low-density amorphous InGaZnO4 (5.24 g/cm³), In atom (bonded to 5 O; 3.85 Å from the defect) at an O vacancy holding one H (charge +1; as H on metal; the missing O was bonded to 1 Ga and 2 Zn; nearest metals Ga at 1.6 Å, Zn at 2.0 Å, Zn at 2.1 Å, Zn at 3.4 Å and Ga at 3.6 Å) by r²SCAN (remark: such values missed their lab check, which had only other elements; a learned potential made the glass) => ¹¹⁵In quadrupolar coupling constant C_Q 202 MHz, EFG tensor asymmetry 0.21